| Compound | Space group | Theory | Remark | Formation energy from the elements [eV atom⁻¹] | measured |
|---|---|---|---|---|---|
| Na3TaSe4 (sodium tantalum selenide) | I-43m | r2SCAN meta-GGA | - | -1.16 | - |
| cubic perovskite YAlO3 | - | MACE-MPA-0 (machine-learned potential) | - | -3.34 | YAlO3 (perovskite, Pnma): formation enthalpy -1813.4 kJ/mol (298 K) |
| CuZnSe2 (copper zinc selenide) | Pmc21 | rSCAN | doubtful: it includes the strain energy of another functional's geometry | -0.45 | - |
| Ga8N5As3 | P3m1 | rev-vdW-DF2 | - | 0.00 | - |